Simulation summary

Within OFR2, rhombohedral Co4PtCu3O8 (#166) (remark: doubtful: it includes the strain energy of another functional's geometry) is found to have an energy of mixing from PtCoO2 and CuCoO2 in the R-3m structure of 27.78 meV/atom.